Relaxed structures from a DFT study of interstitial H in amorphous In-Ge oxide (In:Ge = 5:1)

They can include metastable forms and reference structures, such as a clean host or a free molecule. Learned potentials proposed many of the starting structures, and made any amorphous part.

A periodic cell (Ge10HIn50O95, charge -1), relaxed in r2SCAN:
156
Lattice="12.6658 0 0 0 12.6658 0 0 0 12.6658" pbc="T T T"
In 3.009 2.11 0.015
Ge 8.298 4.972 0.143
O 3.489 5.292 0.105
O 9.109 6.52 0.127
O 7.149 9.335 0.202
Ge 8.826 9.83 0.187
O 0.073 0.693 0.265
O 4.788 7.998 0.394
O 8.808 11.577 0.427
O 10.013 1.361 0.587
O 6.603 5.264 0.683
In 10.865 12.085 0.675
O 2.909 12.613 0.67
In 0.253 8.658 0.851
O 11.611 6.872 0.972
O 2.415 9.351 1.133
In 11.71 2.353 1.175
O 6.404 12.338 1.198
O 4.714 2.092 1.325
O 8.722 3.709 1.278
In 6.695 2.634 1.546
O 2.068 3.317 1.483
O 9.851 9.252 1.462
O 12.325 10.782 1.493
Ge 2.934 4.879 1.719
In 6.106 8.854 1.913
In 1.149 12.312 1.919
In 4.55 0.136 2.061
In 9.69 7.259 2.072
In 12.315 5.57 2.442
O 1.742 5.987 2.399
O 4.623 10.403 2.567
In 8.047 12.053 2.571
O 12.259 3.562 2.697
Ge 3 9.741 2.716
In 6.25 5.679 2.834
O 7.65 7.409 2.807
O 7.769 1.427 2.907
O 4.218 4.641 2.889
O 4.97 7.346 2.899
O 0.123 8.408 2.909
O 10.127 11.851 2.929
O 12.466 0.972 2.987
O 10.273 5.55 3.125
O 2.682 0.9 3.179
O 6.928 3.802 3.346
O 1.889 10.923 3.326
In 1.289 2.483 3.393
In 9.073 3.813 3.422
In 11.385 9.963 3.362
O 7.211 10.173 3.396
O 5.445 0.018 4.028
O 10.182 8.223 4.043
O 3.076 8.569 3.998
In 1.378 7.315 4.261
In 10.89 0.537 4.491
In 8.225 8.731 4.541
O 12.618 5.843 4.643
Ge 4.47 7.356 4.609
O 9.936 2.455 4.701
In 5.437 10.678 4.726
In 6.841 1.535 4.791
O 5.649 5.867 4.932
O 12.035 11.21 4.9
O 1.952 3.578 4.997
In 3.981 4.269 5.006
In 3.491 0.557 5.108
O 8.331 12.574 5.136
O 8.758 5.089 5.224
In 10.607 6.302 5.248
O 4.748 2.234 5.33
O 3.142 6.375 5.303
O 5.417 8.605 5.404
In 1.51 10.773 5.467
O 0.853 8.772 5.615
O 3.656 11.165 5.646
O 1.644 0.236 5.992
O 9.595 10.204 6.205
O 8.084 7.709 6.312
O 6.833 10.529 6.333
In 0.607 4.431 6.364
In 7.1 5.766 6.439
O 7.306 2.552 6.546
Ge 8.334 11.433 6.457
O 11.264 0.62 6.588
In 9.313 3.473 6.58
O 11.145 4.606 6.655
O 11.144 7.449 7.048
In 11.477 11.278 7.005
O 4.411 4.302 7.058
In 6.362 8.705 7.391
In 5.097 2.346 7.481
In 0.783 8.16 7.534
O 6.054 0.363 7.625
O 0.765 10.641 7.551
O 0.732 6.044 7.707
O 0.778 2.979 7.93
O 8.286 4.971 7.923
O 5.808 6.744 7.864
O 2.898 7.967 7.902
In 9.659 8.532 7.894
In 3.82 6.07 7.996
O 8.76 12.124 8.01
In 1.888 12.573 8.031
O 3.318 1.51 8.268
In 11.675 1.946 8.338
O 9.641 2.306 8.263
In 7.849 1.333 8.429
In 11.415 5.771 8.502
O 7.959 9.144 8.689
O 10.767 10.265 8.786
O 0.099 0.258 9.107
O 5.418 9.644 9.069
O 3.227 11.343 9.115
In 5.357 11.816 9.11
O 6.266 2.464 9.276
H 0.449 8.611 9.336
O 2.882 4.969 9.434
In 3.439 9.182 9.411
In 2.349 2.927 9.461
O 11.238 3.959 9.495
O 9.914 6.842 9.64
In 7.88 5.718 9.741
In 9.308 11.445 9.998
In 12.264 10.161 10.264
O 7.179 11.27 10.402
O 8.557 0.825 10.521
O 5.983 4.772 10.58
In 7.05 9.164 10.569
O 11.752 1.935 10.741
Ge 5.741 3.06 10.826
O 12.462 5.854 10.763
O 3.686 7.341 10.78
O 6.923 7.163 10.859
Ge 0.131 0.427 10.999
O 1.884 1.187 10.956
O 4.026 2.847 11.035
Ge 12.205 3.996 10.961
O 4.951 12.659 11.004
In 2.016 5.833 11.105
O 11.121 11.912 11.145
O 1.268 3.757 11.23
O 8.645 4.286 11.219
O 9.207 9.547 11.175
O 0.958 11.427 11.164
In 3.006 11.937 11.277
In 9.675 2.363 11.409
O 3.35 9.853 11.377
In 10.862 7.015 11.574
O 11.82 8.846 11.758
In 6.883 0.076 11.891
In 5.284 6.272 11.864
O 6.774 2.293 12.07
O 1.666 7.519 12.334
O 11.221 3.878 12.425
Ge 3.218 8.395 12.358

A periodic cell (Ge10HIn50O95, charge -1), relaxed in HSE06:
156
Lattice="12.6658 0 0 0 12.6658 0 0 0 12.6658" pbc="T T T"
In 3.036 2.087 0.02
O 3.501 5.306 0.122
O 9.144 6.477 0.138
Ge 8.298 4.954 0.151
O 7.167 9.328 0.194
Ge 8.833 9.838 0.186
O 0.079 0.681 0.262
O 4.785 8.007 0.396
O 8.83 11.573 0.462
O 10.04 1.361 0.603
O 6.617 5.282 0.683
In 10.875 12.091 0.675
O 2.913 12.599 0.673
In 0.264 8.645 0.865
O 11.63 6.865 1.003
O 2.414 9.348 1.129
In 11.743 2.347 1.155
O 6.408 12.309 1.183
O 4.725 2.062 1.335
O 8.71 3.694 1.285
O 9.855 9.234 1.443
O 2.105 3.304 1.478
O 12.317 10.794 1.498
In 6.687 2.633 1.555
Ge 2.937 4.877 1.724
In 6.098 8.868 1.888
In 1.151 12.315 1.928
In 4.562 0.112 2.054
In 9.705 7.252 2.061
O 1.734 5.966 2.401
In 12.318 5.558 2.463
O 4.617 10.396 2.56
In 8.05 12.057 2.566
O 12.292 3.555 2.662
Ge 2.995 9.743 2.707
In 6.243 5.684 2.832
O 7.659 7.4 2.772
O 7.708 1.407 2.918
O 4.211 4.649 2.903
O 5.007 7.361 2.908
O 0.135 8.442 2.92
O 12.483 0.979 2.99
O 10.12 11.86 2.959
O 10.272 5.548 3.128
O 2.679 0.903 3.173
O 6.935 3.822 3.322
O 1.895 10.925 3.322
In 1.307 2.488 3.385
In 9.062 3.826 3.421
In 11.382 9.977 3.361
O 7.2 10.171 3.384
O 5.424 0.005 4.025
O 10.171 8.238 4.029
O 3.075 8.548 3.955
In 1.374 7.327 4.262
In 10.909 0.553 4.478
In 8.195 8.69 4.463
O 12.609 5.864 4.638
Ge 4.471 7.356 4.601
O 9.922 2.458 4.675
In 5.437 10.672 4.725
In 6.817 1.511 4.808
O 5.652 5.875 4.937
O 12.047 11.2 4.9
O 1.931 3.599 4.988
In 3.964 4.279 5.019
In 3.49 0.543 5.086
O 8.29 12.577 5.149
O 8.755 5.098 5.227
In 10.602 6.295 5.239
O 4.732 2.225 5.345
O 3.142 6.378 5.269
O 5.386 8.615 5.409
In 1.513 10.774 5.469
O 3.652 11.156 5.614
O 0.905 8.759 5.657
O 1.674 0.233 6.002
O 9.611 10.262 6.231
O 8.057 7.749 6.258
O 6.824 10.54 6.343
In 0.594 4.432 6.37
In 7.114 5.799 6.436
O 7.304 2.541 6.541
Ge 8.316 11.452 6.468
O 11.267 0.638 6.564
In 9.298 3.471 6.561
O 11.134 4.594 6.635
O 11.07 7.425 7.033
In 11.506 11.318 7.003
O 4.384 4.295 7.063
In 6.359 8.714 7.378
In 5.07 2.341 7.492
O 0.775 10.684 7.533
In 0.813 8.131 7.556
O 6.035 0.38 7.662
O 0.665 6.042 7.705
O 5.805 6.761 7.836
In 9.661 8.635 7.782
O 0.777 2.989 7.92
O 8.278 4.993 7.923
O 2.897 7.923 7.968
O 8.713 12.14 8.025
In 1.895 12.572 8.035
In 3.865 6.05 8.052
O 9.644 2.304 8.23
O 3.3 1.522 8.29
In 11.677 1.968 8.328
In 7.838 1.363 8.431
In 11.356 5.764 8.477
O 7.968 9.076 8.674
O 10.764 10.311 8.78
O 0.112 0.305 9.099
O 5.438 9.647 9.068
O 3.238 11.335 9.112
In 5.358 11.811 9.122
O 6.254 2.485 9.276
H 0.378 8.619 9.296
O 2.871 4.969 9.449
In 3.469 9.182 9.416
In 2.336 2.93 9.467
O 11.27 3.959 9.484
O 9.935 6.77 9.711
In 7.935 5.72 9.764
In 9.302 11.489 10.003
In 12.206 10.158 10.296
O 7.182 11.271 10.412
O 8.548 0.846 10.532
O 5.995 4.781 10.598
In 7.095 9.162 10.552
O 11.746 1.93 10.748
Ge 5.74 3.075 10.829
O 12.496 5.828 10.814
O 6.937 7.167 10.845
O 3.699 7.334 10.8
Ge 0.137 0.435 10.988
O 1.89 1.172 10.976
O 4.031 2.848 11.047
Ge 12.215 3.993 10.957
O 4.934 12.628 11.01
In 2.031 5.813 11.136
O 0.938 11.428 11.117
O 11.112 11.923 11.148
O 1.27 3.733 11.219
O 8.636 4.253 11.236
O 9.218 9.598 11.172
In 2.987 11.921 11.276
In 9.69 2.349 11.435
O 3.317 9.839 11.369
In 10.903 6.971 11.598
O 11.838 8.815 11.768
In 6.852 0.082 11.885
In 5.307 6.29 11.866
O 6.741 2.287 12.079
O 1.677 7.506 12.349
O 11.228 3.857 12.412
Ge 3.216 8.387 12.357

A periodic cell (Ge10HIn50O95, charge +1), relaxed in r2SCAN:
156
Lattice="12.6658 0 0 0 12.6658 0 0 0 12.6658" pbc="T T T"
O 10.103 1.452 0.119
Ge 8.438 4.901 0.137
O 9.136 6.497 0.13
In 3.16 2.148 0.165
O 11.66 4.256 0.179
O 7.038 9.372 0.236
Ge 8.693 9.883 0.214
O 0.092 0.939 0.333
O 3.701 5.264 0.307
In 10.825 12.1 0.3
O 8.762 11.631 0.403
O 4.73 8.061 0.454
In 0.234 8.813 0.748
O 2.892 12.648 0.654
O 6.734 5.13 0.782
O 11.558 7.156 0.863
O 2.357 9.355 0.996
O 6.349 12.183 1.147
In 11.431 2.413 1.306
O 8.945 3.7 1.316
O 12.247 10.944 1.387
O 4.762 2.066 1.491
In 6.719 2.747 1.536
O 2.075 3.374 1.531
O 9.773 9.343 1.461
Ge 2.953 4.903 1.861
In 12.275 5.494 1.9
In 1.088 12.421 1.944
In 4.56 0.049 2.039
In 9.672 7.345 2.031
In 6.046 8.903 1.972
O 1.637 5.971 2.389
Ge 2.893 9.702 2.621
O 4.518 10.392 2.562
In 7.965 12.031 2.575
O 7.682 1.4 2.804
O 12.154 3.632 2.797
O 7.669 7.437 2.845
O 0.187 8.594 2.883
O 12.323 1.034 2.977
O 4.231 4.656 3.023
In 6.285 5.716 2.958
O 10.418 5.672 3.033
O 4.979 7.359 2.962
O 10.032 11.819 2.998
O 2.536 0.968 3.152
O 1.849 10.948 3.242
In 11.344 10.07 3.279
In 1.186 2.572 3.424
O 7.026 3.839 3.401
In 9.169 3.984 3.426
O 7.113 10.183 3.442
O 2.975 8.564 3.937
O 5.338 0.023 4.022
O 10.222 8.298 3.991
In 1.263 7.317 4.238
In 10.739 0.582 4.381
In 8.292 8.841 4.546
O 9.788 2.45 4.605
In 6.792 1.624 4.697
Ge 4.407 7.365 4.651
In 5.332 10.671 4.742
In 3.432 0.597 5.03
O 0.027 5.829 5.016
O 5.704 5.94 5.045
O 12.067 11.111 4.988
O 1.963 3.468 5.134
In 3.964 4.319 5.135
In 10.708 6.448 5.064
O 8.139 12.613 5.058
O 3.073 6.332 5.179
O 8.992 5.109 5.279
O 4.738 2.257 5.352
In 1.514 10.712 5.355
O 5.234 8.632 5.532
O 3.573 11.193 5.659
O 0.931 8.747 5.84
O 1.571 0.164 5.922
O 9.399 10.24 5.995
O 8.022 7.777 6.297
O 10.937 0.668 6.437
In 7.29 5.758 6.435
O 6.667 10.597 6.393
Ge 8.177 11.478 6.375
O 7.36 2.52 6.55
In 0.62 4.271 6.52
In 9.342 3.271 6.56
In 11.26 11.328 6.932
O 11.294 3.829 7.021
O 10.949 7.168 7.013
O 4.692 4.389 7.108
In 6.336 8.731 7.406
In 5.206 2.383 7.476
In 0.959 7.626 7.569
O 6.071 0.37 7.684
In 1.915 0.27 7.944
O 8.614 4.97 7.939
O 3.11 7.649 7.892
In 9.574 8.417 7.861
O 8.793 12.104 7.899
O 0.929 2.511 8.002
O 0.413 5.706 8.039
O 6.267 6.679 8.135
In 11.677 1.703 8.152
O 3.474 1.607 8.331
In 10.913 5.479 8.399
In 4.3 6.018 8.37
O 12.63 12.229 8.402
In 7.823 1.256 8.494
O 9.656 2.262 8.567
O 10.728 10.083 8.563
O 7.95 9.279 8.728
O 1.02 9.211 8.922
O 5.238 9.61 9.015
O 3.115 11.508 9.041
In 3.116 9.315 9.142
In 5.278 11.795 9.091
O 6.33 2.59 9.291
O 2.913 4.929 9.349
In 2.398 2.951 9.524
O 9.748 6.896 9.582
In 7.776 5.732 9.7
In 9.146 11.171 9.825
O 11.08 4.09 10.046
In 12.347 10.423 9.991
O 11.872 1.638 10.362
O 7.084 11.17 10.444
O 8.427 0.722 10.489
O 5.902 4.871 10.574
In 6.836 9.116 10.56
In 9.772 2.342 10.821
Ge 5.756 3.133 10.842
O 3.924 7.229 10.823
O 12.29 6.319 10.879
O 10.853 11.679 10.924
O 4.929 0.017 10.986
O 2.013 1.371 10.994
O 7.036 7.175 11.013
O 4.03 2.998 11.142
O 1.228 4.004 11.207
O 8.595 4.24 11.19
Ge 12.242 4.544 11.23
In 2.535 5.664 11.221
O 3.248 9.801 11.21
O 0.902 11.709 11.177
Ge 0.374 0.727 11.252
H 0.306 6.889 11.321
O 9.139 9.333 11.272
In 3.03 11.907 11.28
In 10.501 7.583 11.452
O 12.007 9.024 11.543
In 6.884 0.088 11.885
O 6.697 2.32 12.105
In 5.483 6.323 12.102
O 1.713 7.378 12.219
Ge 3.228 8.369 12.23

A periodic cell (Ge10HIn50O95, charge +1), relaxed in HSE06:
156
Lattice="12.6658 0 0 0 12.6658 0 0 0 12.6658" pbc="T T T"
O 10.142 1.458 0.086
Ge 8.423 4.9 0.135
O 9.155 6.479 0.13
In 3.19 2.14 0.18
O 11.679 4.253 0.168
Ge 8.709 9.889 0.231
In 10.855 12.106 0.234
O 0.107 0.927 0.317
O 3.697 5.282 0.319
O 7.055 9.384 0.252
O 8.817 11.627 0.439
O 4.73 8.061 0.468
O 2.904 12.647 0.66
O 6.736 5.167 0.775
In 0.223 8.808 0.76
O 11.561 7.154 0.88
O 2.346 9.333 1.002
O 6.402 12.201 1.135
In 11.462 2.407 1.273
O 8.916 3.697 1.313
O 12.226 10.969 1.388
O 4.777 2.031 1.506
O 2.1 3.365 1.527
O 9.771 9.324 1.473
In 6.724 2.726 1.551
Ge 2.945 4.904 1.861
In 12.261 5.488 1.896
In 4.598 0.009 2.005
In 9.668 7.333 2.03
In 6.058 8.893 1.972
In 1.079 12.425 1.956
O 1.619 5.951 2.384
O 4.526 10.379 2.537
Ge 2.902 9.698 2.611
In 7.983 12.033 2.59
O 7.661 1.391 2.845
O 12.161 3.622 2.761
O 7.675 7.437 2.848
O 0.184 8.613 2.886
O 12.297 1.038 2.966
O 4.211 4.668 3.033
In 6.285 5.72 2.961
O 10.403 5.657 3.025
O 5.007 7.362 2.979
O 10.008 11.785 3.11
O 2.486 0.977 3.158
O 1.865 10.948 3.227
In 11.342 10.07 3.292
In 1.175 2.583 3.415
O 7.021 3.854 3.37
In 9.149 3.982 3.422
O 7.114 10.179 3.447
O 2.979 8.541 3.899
O 5.316 0.001 3.996
O 10.22 8.288 3.992
In 1.264 7.319 4.232
In 10.724 0.619 4.376
In 8.306 8.847 4.537
O 9.789 2.474 4.613
In 6.757 1.587 4.727
Ge 4.416 7.355 4.656
In 5.347 10.657 4.74
In 3.421 0.567 4.993
O 0.013 5.844 4.99
O 12.107 11.042 5.012
O 1.925 3.494 5.118
In 3.933 4.305 5.126
O 5.704 5.935 5.053
In 10.7 6.436 5.051
O 8.088 12.605 5.088
O 3.08 6.336 5.18
O 8.972 5.116 5.268
In 1.537 10.685 5.338
O 4.717 2.221 5.365
O 5.216 8.628 5.545
O 3.58 11.171 5.608
O 1.607 0.123 5.945
O 0.991 8.724 5.85
O 9.389 10.246 6.006
O 8.001 7.812 6.289
O 10.957 0.645 6.418
In 7.305 5.803 6.423
O 6.652 10.598 6.41
Ge 8.165 11.469 6.391
In 0.587 4.291 6.508
O 7.354 2.501 6.557
In 9.317 3.295 6.562
In 11.287 11.321 6.915
O 11.261 3.877 7
O 10.879 7.146 6.992
O 4.617 4.352 7.095
In 6.327 8.736 7.415
In 5.17 2.367 7.49
In 1.024 7.639 7.583
O 6.05 0.378 7.729
In 9.573 8.431 7.849
O 8.582 4.981 7.936
O 3.139 7.655 7.935
O 8.762 12.111 7.91
In 1.934 0.238 7.953
O 0.893 2.568 7.993
O 0.403 5.746 8.004
In 11.683 1.689 8.134
O 6.247 6.678 8.112
O 3.428 1.621 8.343
In 4.296 5.994 8.33
In 10.909 5.498 8.39
O 12.642 12.244 8.383
In 7.812 1.275 8.492
O 9.666 2.252 8.544
O 10.745 10.086 8.54
O 7.961 9.281 8.727
O 1.047 9.218 8.935
O 5.26 9.613 9.04
O 3.138 11.499 9.054
In 5.293 11.78 9.118
In 3.141 9.312 9.183
O 6.304 2.595 9.295
O 2.949 4.931 9.377
In 2.367 2.972 9.516
O 9.752 6.901 9.583
In 7.777 5.731 9.704
In 9.149 11.166 9.799
O 11.078 4.107 10.039
In 12.353 10.41 9.988
O 11.879 1.63 10.347
O 8.419 0.758 10.485
O 7.119 11.172 10.462
O 5.918 4.874 10.595
In 6.875 9.123 10.567
In 9.782 2.353 10.798
Ge 5.752 3.143 10.85
O 12.281 6.334 10.896
O 3.921 7.241 10.855
O 10.847 11.662 10.883
O 2.024 1.394 11.001
O 7.028 7.181 10.992
O 4.938 12.643 11.006
O 0.907 11.733 11.137
Ge 0.397 0.749 11.238
O 4.036 2.995 11.16
O 1.217 4.037 11.174
O 8.594 4.242 11.192
Ge 12.235 4.563 11.22
In 2.548 5.669 11.233
O 3.243 9.802 11.236
H 0.304 6.89 11.335
O 9.145 9.334 11.291
In 3.03 11.903 11.289
In 10.496 7.588 11.453
O 12.001 9.031 11.558
In 6.897 0.105 11.872
O 6.678 2.327 12.119
In 5.488 6.339 12.099
O 1.712 7.376 12.214
Ge 3.226 8.363 12.246

A periodic cell (Ge10HIn50O95, charge +1), relaxed in r2SCAN:
156
Lattice="12.6658 0 0 0 12.6658 0 0 0 12.6658" pbc="T T T"
Ge 8.317 4.985 0.061
O 9.182 6.5 0.097
O 0.083 0.818 0.194
In 3.187 2.305 0.227
O 3.491 5.3 0.157
O 7.128 9.306 0.196
Ge 8.791 9.818 0.171
O 4.734 8.033 0.437
O 8.755 11.562 0.416
O 9.99 1.338 0.454
O 2.901 0.164 0.552
In 10.791 12.079 0.624
O 6.628 5.251 0.68
In 0.138 8.869 0.942
O 11.631 7.051 0.99
O 2.359 9.343 1.066
O 6.361 12.312 1.135
In 11.586 2.384 1.171
O 8.757 3.719 1.2
O 9.902 9.293 1.4
O 4.779 2.146 1.525
In 6.756 2.691 1.487
O 12.282 10.91 1.509
O 2.082 3.452 1.567
Ge 2.928 5.022 1.813
In 6.079 8.899 1.923
In 1.142 12.428 1.852
In 4.547 0.122 2.042
In 9.658 7.307 2.033
O 1.73 6.183 2.334
In 12.333 5.668 2.406
O 4.578 10.452 2.499
O 12.246 3.646 2.6
Ge 2.964 9.768 2.647
In 7.974 12.055 2.556
O 7.755 1.429 2.837
O 7.634 7.444 2.781
O 12.4 1.038 2.929
In 6.236 5.728 2.884
O 4.959 7.417 2.945
O 4.208 4.738 2.958
O 10.271 5.584 3.041
O 0.148 8.634 3.015
O 10.075 11.836 2.964
O 2.604 0.96 3.149
O 1.888 11.006 3.227
O 6.928 3.833 3.315
In 9.056 3.879 3.336
In 1.234 2.565 3.378
In 11.282 10.039 3.443
O 7.156 10.194 3.411
O 5.396 0.051 4.008
O 10.165 8.249 3.987
O 3.024 8.672 3.993
In 1.312 7.455 4.328
In 10.81 0.604 4.387
In 8.233 8.767 4.531
O 9.864 2.464 4.556
O 12.622 5.914 4.579
Ge 4.423 7.399 4.643
In 6.79 1.609 4.698
In 5.409 10.706 4.736
O 1.952 3.547 5.047
O 5.648 5.945 4.993
O 12.071 11.153 5.044
In 3.44 0.622 5.081
In 3.969 4.366 5.108
In 10.6 6.239 5.136
O 8.205 12.602 5.102
O 8.768 5.054 5.168
O 3.056 6.399 5.186
O 4.71 2.294 5.313
In 1.55 10.788 5.356
O 5.304 8.653 5.494
O 3.629 11.223 5.595
O 1.012 8.845 5.936
O 1.607 0.156 6.037
O 9.463 10.216 6.069
O 7.988 7.731 6.268
O 11.073 0.729 6.444
In 0.585 4.225 6.448
In 7.198 5.709 6.426
O 6.715 10.584 6.417
Ge 8.228 11.464 6.421
O 7.309 2.575 6.49
In 9.326 3.328 6.478
O 11.165 4.38 6.496
O 10.947 7.266 6.922
In 11.278 11.404 7.011
O 4.698 4.402 7.101
In 5.217 2.381 7.435
In 6.33 8.672 7.402
In 1.254 7.631 7.576
O 6.135 0.37 7.66
O 0.496 5.78 7.811
In 9.615 8.505 7.785
O 0.793 2.62 7.895
O 8.633 5.052 7.882
O 3.35 7.646 7.9
O 8.877 12.101 7.945
In 1.904 0.234 8.095
O 6.262 6.635 8.145
O 3.415 1.688 8.195
In 11.615 1.754 8.284
O 9.617 2.336 8.319
In 10.985 5.607 8.292
In 7.872 1.284 8.482
In 4.344 5.897 8.524
O 12.602 12.204 8.553
O 7.964 9.174 8.681
O 10.775 10.125 8.671
O 3.197 11.426 8.975
In 5.359 11.741 9.038
O 1.176 9.008 9.125
O 5.352 9.585 9.063
O 6.329 2.564 9.255
In 3.277 9.242 9.268
O 2.782 4.943 9.408
In 2.306 2.92 9.485
O 11.338 3.941 9.492
In 7.835 5.792 9.638
O 9.889 6.87 9.641
In 9.314 11.293 9.948
In 12.428 10.236 10.035
O 1.663 0.998 10.351
O 11.654 1.6 10.418
O 7.209 11.201 10.4
O 8.536 0.77 10.511
O 5.713 4.834 10.461
In 7.008 9.113 10.549
Ge 5.677 3.088 10.775
O 3.7 7.292 10.831
O 4.971 12.654 10.898
Ge 12.233 4.201 10.953
O 12.53 5.946 10.983
O 6.956 7.129 10.959
Ge 0.066 0.341 11.08
O 3.955 2.759 11.051
O 8.522 4.291 11.119
O 11.118 11.764 11.127
In 9.724 2.362 11.2
In 2.092 5.76 11.167
O 9.264 9.42 11.204
In 3.003 12.028 11.164
O 1.233 3.692 11.266
O 3.425 9.925 11.29
O 0.964 11.437 11.296
In 10.831 7.21 11.507
H 0.898 8.063 11.575
O 12.15 8.828 11.58
In 6.876 0.07 11.839
O 6.659 2.319 12.038
In 5.314 6.298 11.969
O 11.149 3.732 12.249
O 1.603 7.629 12.177
Ge 3.26 8.5 12.268

A periodic cell (Ge10HIn50O95, charge +1), relaxed in HSE06:
156
Lattice="12.6658 0 0 0 12.6658 0 0 0 12.6658" pbc="T T T"
Ge 8.299 4.976 0.066
O 9.202 6.463 0.116
O 0.088 0.785 0.176
O 3.497 5.312 0.175
O 7.142 9.316 0.188
Ge 8.802 9.828 0.155
In 3.224 2.27 0.253
O 4.725 8.039 0.438
O 10.023 1.335 0.493
O 8.794 11.557 0.464
O 2.904 0.145 0.568
In 10.819 12.08 0.61
O 6.628 5.288 0.674
O 11.647 7.034 1.012
In 0.118 8.873 0.961
In 11.646 2.376 1.137
O 2.345 9.331 1.063
O 6.385 12.31 1.112
O 8.733 3.706 1.198
O 9.921 9.258 1.345
O 4.798 2.1 1.548
In 6.762 2.66 1.505
O 12.278 10.919 1.521
O 2.12 3.428 1.57
Ge 2.93 5.009 1.816
In 6.074 8.903 1.891
In 1.14 12.433 1.876
In 4.574 0.078 2.029
In 9.668 7.306 2.026
O 1.727 6.15 2.344
In 12.335 5.663 2.424
O 4.574 10.445 2.468
In 7.994 12.051 2.537
O 12.276 3.646 2.556
Ge 2.964 9.767 2.63
O 7.642 7.442 2.754
O 12.396 1.051 2.927
O 7.719 1.4 2.865
In 6.229 5.725 2.877
O 4.202 4.742 2.971
O 10.268 5.593 3.047
O 5.001 7.422 2.952
O 0.149 8.652 3.022
O 10.075 11.824 3.028
O 2.576 0.964 3.16
O 1.902 11.004 3.223
O 6.938 3.849 3.284
In 9.044 3.909 3.328
In 1.234 2.574 3.383
O 7.147 10.198 3.389
In 11.3 10.05 3.486
O 3.037 8.649 3.947
O 5.382 0.031 3.998
O 10.148 8.28 3.976
In 1.328 7.456 4.316
In 10.778 0.652 4.367
O 9.843 2.498 4.539
In 8.2 8.742 4.459
O 12.605 5.959 4.555
Ge 4.439 7.391 4.636
In 6.771 1.575 4.724
In 5.426 10.697 4.735
O 1.913 3.578 5.046
O 5.656 5.941 4.997
In 3.438 0.594 5.059
In 3.946 4.361 5.109
In 10.609 6.241 5.14
O 12.124 11.089 5.096
O 8.184 12.614 5.132
O 8.77 5.075 5.168
O 3.073 6.406 5.175
O 4.691 2.268 5.323
In 1.58 10.759 5.356
O 5.289 8.653 5.496
O 3.642 11.203 5.555
O 1.079 8.816 5.933
O 1.65 0.111 6.066
O 9.487 10.267 6.095
O 7.971 7.781 6.219
O 11.091 0.748 6.4
In 7.227 5.766 6.415
O 6.728 10.582 6.411
Ge 8.224 11.481 6.441
O 7.295 2.578 6.486
In 9.314 3.351 6.463
In 0.577 4.218 6.491
O 11.16 4.405 6.486
O 10.881 7.272 6.928
In 11.323 11.46 7.012
O 4.603 4.372 7.101
In 5.195 2.38 7.438
In 6.313 8.675 7.401
In 1.27 7.642 7.59
O 6.125 0.383 7.684
In 9.613 8.636 7.653
O 0.47 5.817 7.784
O 0.798 2.631 7.907
O 8.623 5.08 7.882
O 3.341 7.644 7.946
O 8.844 12.123 7.967
In 1.905 0.241 8.111
O 6.238 6.63 8.107
O 3.414 1.681 8.227
In 11.614 1.774 8.289
O 9.619 2.33 8.261
In 10.961 5.628 8.29
In 7.862 1.32 8.48
In 4.334 5.885 8.503
O 12.576 12.321 8.559
O 7.965 9.103 8.658
O 10.791 10.177 8.656
O 3.191 11.426 8.977
In 5.341 11.753 9.043
O 1.164 9.041 9.105
O 5.351 9.605 9.055
O 6.301 2.561 9.265
In 3.272 9.255 9.276
O 11.384 3.947 9.444
O 2.798 4.935 9.432
In 2.323 2.913 9.501
In 7.881 5.824 9.652
O 9.919 6.776 9.739
In 9.313 11.351 9.952
In 12.387 10.181 10.072
O 1.661 0.988 10.36
O 11.636 1.613 10.432
O 7.2 11.228 10.379
O 8.526 0.799 10.52
O 5.717 4.84 10.481
In 7.04 9.137 10.524
Ge 5.677 3.105 10.786
Ge 12.249 4.155 10.921
O 6.946 7.154 10.926
O 3.691 7.284 10.86
O 4.938 12.627 10.909
Ge 0.054 0.334 11.043
O 12.575 5.891 11.018
O 3.965 2.762 11.086
O 8.504 4.275 11.133
O 11.112 11.775 11.122
In 2.112 5.727 11.194
O 9.233 9.51 11.168
O 0.937 11.426 11.245
In 2.974 12.009 11.169
In 9.71 2.347 11.268
O 1.238 3.654 11.253
O 3.388 9.909 11.291
In 10.891 7.102 11.556
H 0.904 8.024 11.605
O 12.127 8.788 11.609
In 6.837 0.08 11.815
In 5.324 6.32 11.956
O 6.635 2.316 12.052
O 11.16 3.71 12.222
O 1.604 7.603 12.195
Ge 3.246 8.485 12.27
